DFT results

We ran HSE06 on ZnInGaSe4 (space group I-4) and found that its theoretical band-gap energy is 2.25 eV.